Computed values

RbKAgP [P2_1/m] / PBEsol+D3 / E_f -0.31 eV/atom
Mg2CdHgZnSe5 [Cm] / HSE06 / theoretical minimum vertical band gap 1.946 eV